Computed values

Calculations on the (0 1 0) CaO9Si4 surface in P21/c with r2SCAN yield an IP of 6.39 eV.
Calculations on Sc2HgB3 in R-3m with r2SCAN yield a computed bandgap energy of 0.00 eV.
Calculations on HfLaMoS10TaW2 in P21/m with HSE06 yield a computed bandgap energy of 1.13 eV.
With r²SCAN+rVV10, we obtain for InSe2Y in R-3m a magnetization M of 0.00 Bohr magnetons per atom.
With r2SCAN, we obtain for Ba3Ir2O9Sn in P63/mmc a ΔE_f of -2.01 eV per atom.
Calculations on Ga2N4Sb3Ti8 in R3 with PBEsol yield a theoretical density of 5.96 g cm⁻³, a signed distance to the hull of all other phases (positive above) of 80 meV/atom and a DOS at E_F of 0.45 per eV per atom.
With r²SCAN+rVV10, we obtain for the (1 0 1) Ge5Sn surface in P-1 a surface energy σ of 1.17 J/m².
Calculations on CdFe16Ge7O32 in Cm with r²SCAN+U yield a volume per atom of 10.9 Å3/atom.
With r²SCAN+U+rVV10, we obtain for the (1 1 0) copper dinitrate surface in I41/a a surface energy σ of 0.12 J/m².
With BEEF-vdW, on RPBE's structures, we obtain for the (0 0 1) Bi6C20In8Pb5SnTeTi8Zr28 surface in Cm an adsorption energy ΔE_H calculated with the BEEF-vdW functional of 0.30 eV, a ΔE_OH* (BEEF-vdW) of -0.29 eV and a difference in adsorption energies (H minus OH) at the BEEF-vdW level of 0.59 eV.
With DD-r²SCANH with spin-orbit coupling, we obtain for BrCd2PSSeZn2 in P2221 a smallest vertical gap relative to the band gap E_g, both from DD-r2SCANH of 0.00 eV.
With r2SCAN, we obtain for the (0001) GaGe5Pt3 surface in P3m1 a surface energy σ of 0.61 J/m².
Calculations on Ba2PdPt in P21/m with r2SCAN yield a ΔE_f of -0.72 eV per atom.
Calculations on lithium gallium disulfide in I-42d with r2SCAN yield an ion-clamped dielectric constant (r²SCAN) of 4.57.
Calculations on the (1 0 1) Al2CaNaPd8 surface in P4/nmm with r2SCAN yield a vacuum work function of 4.06 eV.
With optB86b-vdW, we obtain for AlGaTe2 in Cm a theoretical density of 4.72 g cm⁻³ and a signed distance to the hull of all other phases (positive above) of -2 meV/atom.
Calculations on dysprosium aluminum garnet (Al5Dy3O12) with a fit to the RPA's screening (on r²SCAN's bands) yield a screening parameter μ of 1.42 Å⁻¹.
Calculations on Al2BCa2Ru2Sr in P4/mmm with r2SCAN yield a shear modulus μ of 38.5 GPa and a Young's modulus (Y) of 91.1 GPa.
Calculations on Ca5ZnFe6Te6O36 in P3 with r²SCAN+U (remark: the magnetic order is undecided) yield a magnetization M of 0.44 Bohr magnetons per atom.
With r²SCANh, we obtain for Bi12In19IrO48 in R-3 (NM calculation) a ΔE_f of -1.49 eV per atom.
With r2SCAN, we obtain for C5Hf8N18Na2 in R-3m a volume per atom of 12.4 Å3/atom.
Calculations on As2Li2MgNi in I-42d with HSE06 yield a computed bandgap energy of 1.07 eV.
Calculations on Co3GaTa2 in P63/mmc with r2SCAN yield a B_0 of 204 GPa.
Calculations on the (1 1 0) osmium digermanide surface in C2/m with r²SCAN+rVV10 yield a vacuum work function of 4.84 eV.